Simulation summary

| Compound | Space group | Case | Method | Remark | Result | observed |
|---|---|---|---|---|---|---|
| M-YTaO4 | C2/c | at 4.5 GPa | hybrid DFT (HSE06) | - | distance from oxygen to the furthest atom in its first coordination sphere 1.938 angstrom; volume change -2.602 % | - |
| ordered AlP0.4As0.6 | R3m | - | DFT (r2SCAN) | without LO-TO splitting | highest Γ-point phonon frequency 460 cm-1 | - |
| Al3PAs2 | P3m1 | +2% strain along the [1-100] axis, no transverse cell relaxation | GFN1-xTB (tight binding) | - | strain energy 3.058 meV per atom; uniaxial stress σ (positive in tension) 2.232 GPa | - |
| MgCuO2 | Cmme | uniaxially strained by +3% along [010] | PBEsol+U | - | electronic DOS in a window of about ±0.2 eV centered on the Fermi energy 0.256 states/eV per atom | - |
| Cd2Sn2SSe3 | Pmm2 | - | DFT (r2SCAN) | - | D_calc 6.164 g cm⁻³; mean nearest-neighbour distance 2.829 angstrom; a 4.096 angstrom; lattice parameter b 5.888 angstrom; length of lattice vector c 8.168 angstrom; average distance from the Cd site to its 6 nearest neighbors 2.856 angstrom | - |
| CdS (cadmium sulfide) | P63mc | at p = 10 GPa | hybrid DFT (HSE06) | - | calculated direct gap E_g,dir 2.413 eV | CdS (sphalerite, F-43m) at ambient pressure: band gap 2.42 eV (298 K) |
| YInS2 | R-3m | - | DFT-PBEsol | - | lowest zone-center optical phonon frequency (negative if imaginary) 50.11 cm-1; mean clamped-ion dielectric constant 8.894; zero-frequency electronic refractive index (directional average) 2.982 | - |
| Zr6Ta3IrRh2 | Cmmm | - | DFT (LDA) | doubtful: it includes the strain energy of another functional's geometry | ΔE_f -0.37 eV/atom | - |
| ordered Mg0.75Zn0.25Se | R-3m | - | revPBE0+SOC | - | calculated electronic band gap 2.46 eV | - |
| AgIrZn2 | I-4m2 | - | PET-OMat-S (machine-learned potential) | - | ΔE_f 0.00 eV/atom | - |
| FrLiCdTeSe | C2221 | - | DFT-PBEsol | - | static dielectric constant ε_0 10.9 | - |
| Ti3CoIr2Al6 | Cmmm | - | PET-OMat-S (machine-learned potential) | - | polycrystalline shear modulus in the Voigt-Reuss-Hill approximation 81.62 GPa; Hill-averaged Young's modulus 204.5 GPa; highest Gamma-point phonon wavenumber of the calculated cell 357.5 cm-1; excess enthalpy over a mechanical mixture of P4/mmm TiCoAl2 and P4/mmm TiIrAl2 3.126 meV per atom; isotropic Poisson ratio (VRH) 0.253; isotropic aggregate V_P 5.927 km/s | - |
| Ca3Hg2Ga | P4/mmm | - | DFT (r2SCAN) | - | lowest zone-center optical phonon frequency (negative if imaginary) 46.96 cm-1 | - |
| Cu2SnCl6 | R3 | +3% biaxial strain in the (0001) plane, other dimensions held | r²SCAN+D3(BJ) | - | strain energy 8.141 meV per atom; ⟨σ_∥⟩ (tension positive) 1.766 GPa | - |
| TaPtGe | P21/m | on the lattice of VPtGe | hybrid DFT (HSE06) | without LO-TO splitting | highest Γ-point phonon frequency 291 cm-1 | - |
| Ga2Se2Te | I41md | (100)-plane biaxial strain: +1.5% | MS1 | - | calculated electronic band gap 1.95 eV | - |